We ran r2SCAN on B2 nickel monoaluminide (space group Pm3̄m, cubic) (at T = 300 K) and found that its cutoff frequency for 50% of the phonon heat transport is 105 cm-1 and its cutoff frequency for 90% of the phonon heat transport is 168 cm-1. When Pb₄AgO₄Cl (space group P4/n, tetragonal) is calculated with r2SCAN+rVV10, the one-dimensional rms displacement of Ag atoms at 0 K is 0.048 Å, the one-dimensional rms displacement of Pb atoms at 0 K is 0.037 Å, the one-dimensional rms displacement of O atoms at 0 K is 0.066 Å and the one-dimensional rms displacement of Cl atoms at 0 K is 0.064 Å. When Mg₂SmH₇ (space group P4₁2₁2, tetragonal) is calculated with r2SCAN (remark: 4f levels left out), the energy above hull (E_hull) is 33 meV per atom and the mass density is 3.81 g/cm^3. When Ba2SrCa3Te6 (space group C2/m) is calculated with r2SCAN + SOC, the intrinsic carrier density at 900 K is 3e+15 cm⁻³. When AlScCa₂S₅ (space group Cmc2₁, orthorhombic) is calculated with r2SCAN, the stiffness matrix element C11 is 133 GPa, the stiffness matrix element C12 is 31.0 GPa, the stiffness matrix element C13 is 22.1 GPa, the stiffness matrix element C22 is 87.1 GPa, the stiffness matrix element C23 is 44.6 GPa and the stiffness matrix element C33 is 60.7 GPa. When KGaH2 (space group Cmcm) is calculated with r2SCAN, the highest polar LO phonon frequency is 1653 cm-1. We ran HSE06 + SOC on n-type conduction in InAuBa₂O₄ (space group P4/mmm, tetragonal) and found that its maximum S²σ/τ at 300 K is 12 ×10¹⁰ W/(m K² s), its maximum S²σ/τ at 600 K is 30 ×10¹⁰ W/(m K² s) and its maximum S²σ/τ at 900 K is 49 ×10¹⁰ W/(m K² s). We ran HSE06 + SOC on n-type conduction in Cu₄CaAs₂ (space group R3̄m, rhombohedral) and found that its Seebeck coefficient at 900 K and a carrier concentration of 1e+18 cm⁻³ is -26 μV K⁻¹, its Seebeck coefficient at 900 K and a carrier concentration of 1e+19 cm⁻³ is -26 μV K⁻¹, its Seebeck coefficient at 900 K and a carrier concentration of 1e+20 cm⁻³ is -26 μV K⁻¹ and its Seebeck coefficient at 900 K and a carrier concentration of 1e+21 cm⁻³ is -21 μV K⁻¹. We ran r2SCAN on In2TiO5 (space group Cmcm) and found that its ε_inf is 4.44, its ionic permittivity is 16.4, its real part of the refractive index is 2.11, its optical anisotropy Δn is 0.050, its sub-bandgap reflectance is 0.127 and its electronic polarizability αe is 13.6 Å³ per formula unit. When GaHf₂N (space group P6₃/mmc, hexagonal) is calculated with PBEsol + SOC, the unscreened plasma frequency is 4.0 eV, the root-mean-square Fermi velocity is 0.54 ×10⁶ m/s, the total DOS at the Fermi level (both spins) is 0.31 per eV per atom, the λe-ph is 0.35, the transport electron-phonon coupling constant is 0.37 and the phonon energy at which the cumulative transport electron-phonon coupling reaches half its total is 16 meV. We ran r2SCAN+U and HSE06 on CrHfNbO6 (space group P42nm) and found that its max. thickness-shear k² is 0.3 %, its maximum effective transverse piezoelectric coefficient e31,f is 0.31 C/m² and its maximum energy harvesting figure of merit is 0.33 GPa. We ran r2SCAN+rVV10 on CuN₂F₂ (space group C2/m, monoclinic) (remark: without LO-TO splitting) and found that its highest optical phonon frequency at Γ is 2414 cm-1. We ran r2SCAN + SOC on Ge4Se3S (space group P-1) (remark: The undoped crystal's own electrons and holes change the coefficient by 10 μV/K or more up to 10¹⁸ per cm³ at 900 K, and the second set's often at heavier doping and lower temperature too. Those values hang on the gap, and on giving electrons and holes the same relaxation time. r2SCAN usually makes a gap too narrow. HSE06 gives these bands a gap of 1.43 eV) and found that its intrinsic carrier density at 600 K is 1.7e+15 cm⁻³ and its intrinsic carrier density at 900 K is 1.5e+17 cm⁻³. When hole transport in Lu₂Ba₃O₆ (space group I4/mmm, tetragonal) is calculated with r2SCAN + SOC, the Seebeck coefficient at 300 K and a carrier concentration of 1e+18 cm⁻³ is 671 μV K⁻¹, the Seebeck coefficient at 300 K and a carrier concentration of 1e+19 cm⁻³ is 473 μV K⁻¹, the Seebeck coefficient at 300 K and a carrier concentration of 1e+20 cm⁻³ is 276 μV K⁻¹ and the Seebeck coefficient at 300 K and a carrier concentration of 1e+21 cm⁻³ is 101 μV K⁻¹. When BaNiSe₂O₆ (space group C2/c, monoclinic) is calculated with r2SCAN+U, the one-dimensional rms displacement of Ba atoms at 298 K is 0.111 Å, the one-dimensional rms displacement of Ni atoms at 298 K is 0.130 Å, the one-dimensional rms displacement of Se atoms at 298 K is 0.100 Å and the one-dimensional rms displacement of O atoms at 298 K is 0.131 Å. When CrAlIn₂O₆ (space group R3, rhombohedral) (at T = 600 K) is calculated with r2SCAN+U, the median mean free path of heat-carrying phonons is 43 nm, the median group velocity of heat-carrying phonons is 3.7 km/s and the τ_median of heat-conducting phonons is 10 ps.